Calculated properties

the gas-phase reaction SiH4 → SiH2 + H2 by transition-state theory on r2SCAN-D4//PBE0-D3(BJ) (remark: not checked against measurements; the saddle lies below the separated products) => base-10 logarithm of the high-pressure limiting rate constant (in s⁻¹) at 200 °C -10.7, base-10 logarithm of the high-pressure limiting rate constant (in s⁻¹) at 300 °C -5.7, base-10 logarithm of the high-pressure limiting rate constant (in s⁻¹) at 400 °C -2.7
Ir (Fm-3m), Te on Ir's site at the coherent twin boundary on (111) by DFT (r2SCAN) (remark: not checked against measurements) => E_seg at the site nearest the fault plane, negative for binding -0.106 eV, ΔE_seg (most favorable site near the fault, negative = segregation favored) -0.117 eV
zirconium trialuminide (#139), random substitution of zirconium by aluminum, D0_23 structure, 12.0 defects per 100 lattice sites, i.e. 48% of the Zr sublattice by r2SCAN on PBEsol geometries => Fermi-level DOS per atom 0.38 states/(eV atom)
fluorine-passivated Si(100)-2×1 surface with a single F on every dimer atom, surface Si atom (bonded to 2 F and 2 Si; 1.5 Å below the adsorbate-free surface's top heavy atom) beside intact adsorbed MoO2Cl2, coverage = 0.85/nm2 by r2SCAN+rVV10 (remark: a bond of the surface opens) => shortest Si-F bond distance 1.59 angstrom, longest Si–F bond length 1.60 angstrom, lower end of the Si–Si bond-length range 2.33 angstrom, largest bond length d(Si–Si) 2.34 angstrom
isolated slab with 6 metal-atom layers built from bulk P42/nmc Hf0.5Zr0.5O2 in the (110) orientation, indexed on a 3.6 × 3.6 × 5.2 Å cell, Hf and Zr in alternate planes, in-plane lattice relaxed, with areas as cut, bare by r2SCAN+rVV10 (remark: not checked against measurements) => surface formation energy (mean of both faces) 2.10 J/m^2, E_rel (reference: bulk monoclinic P21/c) 668.6 meV per cation, parent-crystal ΔE vs. bulk monoclinic (P21/c) 94.9 meV per cation, absolute difference in E_vac between the top and bottom surfaces 0.01 eV
the reaction CH3* → CH2* + H* on Rh(111) precovered with 7.9 CH3 per nm², 1.01 nm² cell by harmonic transition-state theory on RPBE//rev-vdW-DF2 (remark: the layer rearranges into a higher form than its reference, and a lower one may exist; the search may have missed a lower arrangement of the layer) => log10 k_fwd (s⁻¹) at 200 °C 8.8, log10 k_fwd (s⁻¹) at 300 °C 9.6, log10 k_fwd (s⁻¹) at 400 °C 10.1, log10(k_rev/s⁻¹) at 300 °C, per site at unit coverages 10.3
elemental ruthenium (#194), shear plane (10-10), shear direction [-12-10], remaining stresses zero by DFT (r2SCAN) (remark: past the first instability in r2SCAN) => shortest Ru–Ru bond length at peak stress among bonds present in the unstrained crystal 2.6 angstrom, maximum Ru-Ru distance at maximum stress among pairs that are neighbors at zero strain 2.99 angstrom
cell of 16 MgO formula units in the NaCl structure with 1 Be substituting for Mg, coherent (001) epilayer on VN substrate, SG Cm by r2SCAN+rVV10 (remark: not checked against measurements) => effective coordination number of Be 3, maximum displacement of beryllium atoms from their ideal sites 0.49 angstrom, maximum displacement of oxygen atoms from their ideal sites 0.14 angstrom
complex of one oxygen vacancy and 2 fluorine atoms near the a-Al2O3/a-InGaZnO4 interface, a-InGaZnO4 side of interface 2, d = 0.7 Å by hybrid DFT (HSE06) (remark: one site in one model; this method missed its lab check) => thermodynamic charge-state transition energy (+2/0) measured from the valence band top of amorphous InGaZnO4 1.36 eV
coordination of the NCS⁻ anion to [Cu(H2O)4]⁺ in water to yield neutral [Cu(NCS)(H2O)3] and release one H2O, ligand, in any protonation state: thiocyanate by PBE0-D3(BJ)/SMD//B3LYP-D4 with no outer waters (remark: the same calculation in ωB97M-V/SMD missed its lab check; the method's mean absolute error on like measurements is 8.8 log units) => log10 of the complex formation constant at 25 °C 9.8
hydroxylated hexagonal La2O3(0001) (10.0 OH nm⁻²), reaction O-Hf(C5H5)(NMe2)2* + H2O → O-Hf(C5H5)(NMe2)(OH)* + HNMe2 (co-reactant's ligand exchange; following O-H* + HfCp(NMe2)3 → O-Hf(C5H5)(NMe2)2* + HNMe2; the grafted Hf is bonded to one O and one OH of the surface), surface supercell of 1.20 nm² by ωB97M-V//r2SCAN+rVV10 (remark: not checked against measurements; other bonds change too) => energy change on going from the separated reactants to the separated products -1.38 eV
the aqueous conversion of [Si(C3H2O4)(OH)4]²⁻ (trigonal bipyramidal, singlet, ligand bound by 1 carboxyl O) to [SiO(C3H2O4)(OH)2]²⁻ (tetrahedral, singlet, ligand bound by 1 carboxyl O), balanced by liquid water; ligand, in any protonation state: malonate by ωB97M-V/SMD//B3LYP-D4 with no outer waters (remark: not checked against measurements) => standard ΔG at 25 °C 27.2 kJ mol⁻¹
wurtzite AlN with 4.17% In and 4.17% La on the cation sublattice, fully relaxed Al44In2La2N48 supercell, one special quasi-random structure by DFT (PBEsol) (remark: the same calculation in r2SCAN+rVV10 missed its lab check) => squared thickness-mode coupling factor k_t² 7.0 %
substitutional defect Te_Se in an unsupported 1T-SnSe2 sheet one monolayer thick by rev-vdW-DF2 (remark: not checked against measurements) => formation enthalpy of the neutral defect relative to solid Te and solid Se 0.48 eV
Ga2O3(010) (β phase, bare surface), reaction Ga(hfac)3* + 3 H* (on O) → Ga vacancy holding 3 H + Ga(hfac)3(g) at a top Ga atom (originally bonded to 3 O), cell area 1.37 nm² by HSE06-D3(BJ)//r2SCAN+rVV10 (remark: not checked against measurements; crowded by its periodic images; the surface is metastable, as it has a lower form) => etch product desorption energy 3.33 eV
initially bare ZrO2(-111) (monoclinic phase), 3.0 O/nm² exchanged, 2 F in for every O out, reaction O(surface) + F2(g) → 2 F(surface) + 1/2 O2(g), cell area 1.33 nm² by r2SCAN+rVV10 (remark: not checked against measurements) => mean energy change of the reaction on going from zero to this coverage -5.50 eV
reaction 2 Ru(Me-amd)2(CO)2(g) + 3 SiH4(g) → Ru2Si3(s) + 6 C2H4(g) + 4 HCN(g) + 4 CO(g) + 4 H2(g) + 4 NH3(g), Me-amd: N,N'-dimethylacetamidinate by rev-vdW-DF2 (remark: this method missed its lab check, putting depositions too far uphill) => reaction energy (electronic) 8.08 eV, Gibbs reaction energy at 200 °C, all gases at 1 bar each -4.44 eV, Gibbs reaction energy at 300 °C, all gases at 1 bar each -6.84 eV, Gibbs reaction energy at 400 °C, all gases at 1 bar each -9.22 eV
β-trisilicon tetranitride (#176), silicon-site phosphorus, charge state -1, off-site P (interstitial–vacancy-like), free-carrier scattering neglected, directionally averaged by HSE06 (partly with r2SCAN force constants) + T-matrix and Boltzmann transport (remark: the same calculation in r2SCAN missed its lab check on dopants that give free carriers; the defect's scattering is probably a little low; this method makes the pure crystal's conductivity far too high; a defect's relative effect may be much too large) => threshold defect concentration (10% decrease in lattice thermal conductivity κ_lat, 300 K) 8.8e+18 cm^-3, threshold defect concentration (50% decrease in lattice thermal conductivity κ_lat, 300 K) 1.3e+20 cm^-3
LaTe2 (Pma2), r2SCAN structure, axes b < a < c by r2SCAN + Boltzmann transport with a constant mean free path (remark: this method missed its lab check; without dispersion, so weakly bound layers or chains may lie too far apart; its Fermi surface is small, so slight doping could change this greatly; so anisotropic that a polycrystal's value can lie far from the mean) => Hall carrier concentration nH at 295 K (from the magnitude of the mean RH) 0.0141 ×10²² cm⁻³, 295 K Hall mobility per nm of MFP 8.44 cm² V⁻¹ s⁻¹
the gas-phase dissociative ionization e⁻ + NHSiMe3 → SiMe3 + NH⁺ + 2 e⁻, parent molecule: trimethylsilylaminyl radical by r2SCAN-D4//ωB97X-D3(BJ) (remark: not checked against measurements; a ground state's spin is unsure) => Eth (thermochemical, 0 K) 17.47 eV
the 180° domain wall on (10-10) in wurtzite Al0.333Sc0.333Ga0.333N, the zigzag inversion boundary IDB*, one random arrangement of 216 sites by r2SCAN+rVV10 => single-domain lattice constant a 3.274 angstrom, unit-cell parameter c in the single-domain state 5.120 angstrom
the reaction Mo(NH2)Cl* + H* → Mo(NH2)* + HCl* on Mo/N-terminated β-Mo2N(001) by RPBE//rev-vdW-DF2 (remark: the program warned about an electronic state; the saddle is only one stage's, and another may be higher; DFT didn't follow the whole path) => transition-state energy relative to the separately adsorbed reactants 2.92 eV
gas-phase dissociative ionization e⁻ + GeMe2(NH2)2 → GeMe(NH2)2 + CH3⁺ + 2 e⁻ by ωB97M-V//ωB97X-D3(BJ) (remark: not checked against measurements) => Eth (thermochemical, 0 K) 13.07 eV
gas-phase dissociative electron attachment e⁻ + PMe2(OtBu) → PMe2⁻ + OtBu by r2SCAN-D4//ωB97X-D3(BJ) (remark: not checked against measurements) => Eth (thermochemical, 0 K) 2.92 eV
interstitial O in amorphous In-Ga-Zn oxide (In:Ga:Zn = 1:1:4), at a site where it rests at charge 0 as a peroxide ion, with O bonded to Zn at 1.94 Å, Zn at 2.02 Å, Zn at 2.26 Å, and O bonded to In at 2.11 Å, In at 2.19 Å by HISS (remark: a learned potential made the glass; not checked against measurements, and a related check on crystals missed; a single hole may be bound too weakly; one site in one model) => transition level ε(0/−1) measured down from the CBM -0.17 eV, transition level ε(−1/−2) measured down from the CBM 2.31 eV, acceptor ionization energy (0/−1) 3.41 eV, transition level ε(−1/−2) measured from the VBM 0.93 eV
Co(0001) (clean surface), reaction Ru(EtCp)2 → C14H17Ru* + H* (by C-H scission; Ru(EtCp)2 = bis(ethylcyclopentadienyl)ruthenium) at a full inhibitor layer of butanethiol (bound by BuSH → C4H9S* + ½ H2; 6.1 per nm²), supercell area of 1.47 nm² by r2SCAN+rVV10 (remark: not checked against measurements; a surface atom is drawn up, over an unknown barrier; from a constrained structure, not a true saddle) => ΔETS (vs. separated reactants) 4.35 eV, activation barrier from the adsorbed state 4.86 eV, change in transition-state energy due to the inhibitor (inhibited − uninhibited, most favorable site on each) 4.97 eV
2×1-reconstructed Si(001), otherwise Cl-terminated, reaction H* + H* → H2(g) (recombinative desorption) at the two atoms of one dimer (Si-H and Ge-H), surface supercell of 2.36 nm² by RPBE//r2SCAN+rVV10 (remark: r2SCAN+rVV10 missed its lab check on barriers; a higher saddle may lie on the way; other bonds change too; the surface rearranged as it relaxed) => ΔE‡ 2.06 eV, Eb,rev referenced to the adsorbed products 0.64 eV
amorphous In-Ga-Zn oxide (In:Ga:Zn = 1:3:2), Ga atom (bonded to 4 O; 2.78 Å from the defect) at an O vacancy holding one H (charge +1; as H on metal; the missing O was bonded to 1 In and 3 Ga; nearest metals Ga at 1.6 Å, Ga at 2.3 Å, In at 2.4 Å, Ga at 2.5 Å and Ga at 3.1 Å) by DFT (r2SCAN) (remark: not checked against measurements; a learned potential made the glass; without the cell's charged background, about 0.2 eV higher per unit of positive charge; with the core hole its sign may differ) => initial-state Ga 1s core-level shift (CLS) from the mean Ga binding energy in the defect-free film 0.42 eV, defect-induced initial-state shift in the Ga 1s binding energy of the same atom 0.10 eV
one bromine atom on free-standing single-layer hexagonal BN containing a single nitrogen vacancy, through-sheet diffusion saddle point, relaxed defect differs above and below, one side chosen as upper by HSE06-D3(BJ) on r2SCAN+rVV10 geometries => total magnetization 2 Bohr magnetons, calculated E_gap(Γ) for a sheet supercell of 71 atoms 2.46 eV
the reaction SiH2CH3* → CH3* + SiH2* on Co/Si-terminated CoSi2(110) by rev-vdW-DF2 => stretched C-Si bond length in the TS geometry (bond breaking) 2.28 angstrom, transition-state imaginary-mode wavenumber with immobile slab atoms, sign dropped 146 cm-1, total net Bader charge of the adsorbed species in the TS geometry -0.14 e, ΔZPE‡ (forward) -0.03 eV
amorphous SiO2 with 4.1 OH per 100 Å² of surface, reaction [C4H7O2]* + HfCl4 → Cl* + [C4H7O2]HfCl3 at a full inhibitor layer of butanoic acid (bound by nPrCOOH + OH* → C4H7O2* + H2O; 3.4 per nm²), lateral cell area 1.45 nm², under 10 Pa of gas by transition-state theory on optB88-vdW//r2SCAN+rVV10 (remark: not checked against measurements; one patch of a glass that a learned potential made; the separated products may be too high; the slab has a lower form; with estimated vibrations) => Arrhenius-form activation energy for release of the gaseous product from the surface at 250 °C 1.91 eV, log10(k_des/s⁻¹) of the gaseous product at 250 °C 1.7
the gas-phase dissociative electron attachment e⁻ + Ru(EtCp)Et(CO)2 → RuEt(CO)2 + EtCp⁻ by PBE0-D3(BJ)//ωB97X-D3(BJ) (remark: not checked against measurements) => Eth (thermochemical, 0 K) 2.01 eV